We ran r²SCAN on NbGa₃ (I4/mmm) and found that its shear modulus is 98 GPa and its Young modulus is 238 GPa. We ran HSE on BiMg₂InN₄ (Pmn2₁) and found that its formation energy from the elements is -0.04 eV per atom. When Si3N4 (P63/m) is measured, the static permittivity is 7.9 (β, ceramic, 298 K). We ran r²SCAN on beta-Si₃N₄ and found that its ε_s is 7.7. When SnTaS2 (P63/mmc) is calculated with GGA-PBEsol, the formation energy from the elements is -0.94 eV per atom. We ran r²SCAN on Fe3Pd4 (I4/mmm) and found that its atomic volume is 13.9 A^3/atom. We ran Boltzmann equation in PBEsol on Mg₃NiO₄ (Pm-3m) (temperature: 300) and found that its average phonon linewidth-to-frequency ratio at room temperature from the Boltzmann transport equation with PBEsol is 0.82 % and its interband tunnelling share of κ_lat at room temperature (Boltzmann equation, PBEsol functional) is 1.48 %. When Ti₂CSb (P6₃/mmc) is calculated with r²SCAN, the mass density is 6.38 g/cc, the decomposition energy ΔE_d (compound minus competing phases) is 8 meV/atom, the cohesion energy is 5.65 eV per atom and the total DOS at the Fermi energy is 0.64 per eV per atom. We ran r2SCAN+rVV10 on Ca₄ZrN₄ (P-1) and found that its atomic volume is 16.8 A^3/atom. We ran Boltzmann equation in r2SCAN+rVV10 on CuSbS₃ (P2₁/c) (temperature: 300) and found that its BTE-calculated mean phonon thermal conductivity κ_ph at room temperature using the r²SCAN functional is 1.00 W/m·K, its smallest principal value of the lattice thermal conductivity tensor at room temperature from r²SCAN with van der Waals interactions is 0.89 W/m·K, its lattice thermal conductivity anisotropy ratio κ_max/κ_min at room temperature (BTE, r2SCAN) is 1.27, its average frequency-normalised phonon broadening at room temperature from r2SCAN including dispersion interactions is 4.8 % and its wave-like tunneling fraction of the lattice thermal conductivity at room temperature from the Boltzmann transport equation with r2SCAN is 15.79 %. In the lab, LiNbO3 (trigonal, R3c) shows a thermal conductivity of 4.2 W/(m K) (298 K). When ilmenite-type LiNbO₃ (R-3) is calculated with Boltzmann equation in r2SCAN, the wave-like tunneling fraction of the lattice thermal conductivity at room temperature from the Boltzmann transport equation with r2SCAN is 19.15 %, the lattice thermal conductivity anisotropy ratio κ_max/κ_min at room temperature (BTE, r2SCAN) is 1.36, the lattice thermal conductivity along the least conductive direction at room temperature (BTE, r2SCAN) is 2.36 W/m·K, the mean relative phonon linewidth at room temperature (BTE, r2SCAN) is 7.40 % and the average lattice thermal conductivity at room temperature (r2SCAN) is 2.92 W/m·K. We ran r²SCAN on LiYB₁₂ (Fm-3m) and found that its plasma energy (minimum over polarisation directions) is 1.61 eV, its plasma frequency anisotropy ω_p,mid/ω_p,max along the principal axes is 1, its planar-surface α_s is 72 %, its visible light transmission (VLT) at 10 nm film thickness is 59 %, its plasmonic figure of merit −ε′/ε″ at 633 nm is 0.00 and its reflectance at 633 nm is 30 %. We ran r²SCAN on thiospinel Ni₂CoS₄ (Fd-3m) and found that its shear modulus is 45 GPa and its Young modulus is 115 GPa. We ran r2SCAN+rVV10 on RbMg4P3 (P4/mmm) and found that its mass density is 2.39 g/cc, its decomposition energy ΔE_d (compound minus competing phases) is 24 meV/atom and its cohesion energy is 3.14 eV per atom. When CdAsP (Pna21) (temperature: 300) is calculated with HSE, the largest eigenvalue of the κ_l tensor at room temperature (HSE06 + BTE) is 7.62 W/m·K, the directionally averaged lattice thermal conductivity κ_L of the isotopically pure crystal at room temperature from the HSE06 phonon BTE is 7.15 W/m·K, the Γ_4ph/Γ_total of heat-carrying modes (300 K, BTE, HSE06) is 8.3 %, the phonon mean free path at 50% cumulative lattice thermal conductivity at room temperature (BTE, HSE06) is 275.9 nm, the a-axis lattice thermal conductivity at room temperature (BTE, HSE06) is 7.30 W/m·K and the lattice thermal conductivity κ_b at room temperature from HSE06 BTE calculations is 6.28 W/m·K. We ran r2SCAN+rVV10 on In₅SnSb₃Te (P1) and found that its mean free path above which phonons carry half of the heat at room temperature (Boltzmann transport, r²SCAN) is 158.5 nm and its four-phonon scattering fraction for heat-carrying modes at room temperature from the Boltzmann transport equation with r2SCAN is 18.5 %. As measured, Cu3AsS4 (enargite, Pmn21) has a density of 4.5 g/cm³ (specific gravity). When Cu₃AsS₄ (P-43m) is calculated with r²SCAN, the mass density is 4.50 g/cc, the decomposition energy ΔE_d (compound minus competing phases) is 37 meV/atom, the cohesion energy is 3.57 eV per atom and the total DOS at the Fermi energy is 0.24 per eV per atom. We ran r2SCANh on smirnite (Bi₂O₂(TeO₃)) and found that its magnetic moment is 0.00 μB/atom. When MnZr4(PO4)6 (R-3) is calculated with r²SCAN, the K_0 is 100 GPa. We ran GGA-PBEsol on Zr₃InN (Pm-3m) and found that its magnetic moment is 0.00 μB/atom. We ran HSE06+D3 on GaAlBi₂ (R3m) and found that its formation energy from the elements is 0.06 eV per atom. When Ba₄Sr₈Ca (R-3m) is calculated with DFT-LDA, the formation energy from the elements is 0.01 eV per atom. When a (01-1)-oriented surface of Mn₁₃Fe₂ (P-1) is calculated with r²SCAN, the vacuum work function is 3.98 eV. When LuYO2(O2) (Cm) is calculated with Boltzmann equation in r2SCAN, the relative coherence contribution to the lattice thermal conductivity at room temperature (r2SCAN) is 1.01 %, the lattice thermal conductivity anisotropy ratio κ_max/κ_min at room temperature (BTE, r2SCAN) is 1.43, the lattice thermal conductivity along the least conductive direction at room temperature (BTE, r2SCAN) is 12.52 W/m·K, the average frequency-normalised phonon broadening at room temperature at the r2SCAN level is 1.2 % and the BTE-calculated mean phonon thermal conductivity κ_ph at room temperature using the r²SCAN functional is 15.72 W/m·K. When Hf4SiN2 (Cmcm) is calculated with r²SCAN, the atomic volume is 14.7 A^3/atom. When Ca3Ag2Sn3 (Cmcm) is calculated with r²SCAN, the magnetic moment is 0.00 μB/atom. We ran r2SCAN+U on T′-La₄Ni₃O₈ and found that its phonon mean free path at 50% cumulative lattice thermal conductivity at room temperature (BTE, r2SCAN+U) is 14.2 nm and its four-phonon contribution to the total scattering rate of heat-carrying phonons at room temperature (BTE, r2SCAN+U) is 9.4 %. We ran r²SCAN on Fe6Ga5 (C2/m) and found that its hyperbolic window width ΔE is 0.00 eV, its CIELAB chroma is 3, its CIELAB lightness is 80, its a* (+ red, − green) is 0.00, its b* color value (+ yellow, − blue) is 3 and its plasma energy (minimum over polarisation directions) is 3.74 eV. We ran phonons alone in r2SCAN, at 300 K on Ti₈C₅ (R-3m) and found that its electron MFP at room temperature (r²SCAN, incl. SOC correction if any) is 9.5 nm and its intrinsic (phonon-limited) resistivity ρ at room temperature is 43.50 μΩ cm. We ran DD-RSH-CAM with spin-orbit coupling on half-Heusler TiPtSn and found that its computed electronic band gap is 1.05 eV. When ZrGe₂ (Cmcm) is calculated with r2SCAN, from the Fermi surface, the mean plasma frequency is 3.53 eV. We ran r²SCAN on ErFeIr (Imma) and found that its atomic volume is 16.9 A^3/atom. When Na₂ZnS₂ (Ibam) is calculated with r²SCAN, the formation energy from the elements is -1.17 eV per atom.